DFT results

crystal & symmetry & theory & CIE L* & a* value & colour coordinate b* & C*ab \\
\hline
monoclinic AuSn2Se4 & Cc, no. 9 & r2SCAN+rVV10 & 63 & 0.00 & -2 & 2 \\
cubic BaRhAs & P213, no. 198 & r2SCAN+rVV10 & 75 & 2 & 1 & 2 \\
monoclinic Sr2Pd2Si & C2/c, no. 15 & r2SCAN meta-GGA & 80 & 0.00 & 7 & 7 \\
orthorhombic AgZn3 & Imm2, no. 44 & r2SCAN meta-GGA & 86 & -1 & -6 & 6 \\
tetragonal BaCa4Ge3 & P4/mmm, no. 123 & r2SCAN meta-GGA & 69 & 1 & -9 & 9 \\
hexagonal CaAg2Al3 & P6/mmm, no. 191 & r2SCAN meta-GGA & 81 & 2 & 2 & 3 \\
trigonal Li2Sr3Tl & P-3m1, no. 164 & r2SCAN meta-GGA & 79 & -5 & -2 & 5 \\
monoclinic CsK2CeBr8 & P2/m, no. 10 & r2SCAN+rVV10 & 43 & 8 & 17 & 19 \\
Hf3GeCN & P-3m1 & r2SCAN meta-GGA & 81 & -3 & 5 & 6 \\
rhombohedral CaNi2RuGa4 & R-3m, no. 166 & r2SCAN meta-GGA & 78 & 2 & 8 & 8 \\
cubic Ac3SnN & Pm-3m, no. 221 & r2SCAN+rVV10 & 75 & 3 & 0.00 & 3 \\
Ta2Nb3Ru & Cmmm & r2SCAN meta-GGA & 83 & 0.00 & 3 & 3 \\